Calculated properties

| crystal | symmetry | system | method | result |
|---|---|---|---|---|
| SnPt$_{2}$Y | - | (10-10) film, roughly 12 Å in thickness, outermost Pt sites occupied by Au | DFT-r2SCAN | electronic density of states near the Fermi level (within about 0.2 eV) 0.451 states/eV per atom |
| (010)-oriented Hf$_{5}$C$_{4}$N surface | Immm, #71 | 6.9 Å thick layer | optB88-vdW | electronic density of states near the Fermi level (within about 0.2 eV) 0.171 states/eV per atom |
| MnCrSe$_{4}$ | P2/m, #10 | sheet, 1-layer-thick film | optPBE-vdW | electronic density of states near the Fermi level (within about 0.2 eV) 0.434 states/eV per atom; degree of spin polarisation around E$_{F}$ 75.96 %; highest spin magnetic moment among all atomic sites 2.994 Bohr magnetons |
| (10-10)-oriented In$_{3}$RhCa$_{3}$Ge$_{2}$ surface | P-62m, #189 | 19.0 Å thick layer | r²SCAN+D3(BJ) | electronic density of states near the Fermi level (within about 0.2 eV) 0.621 states/eV per atom |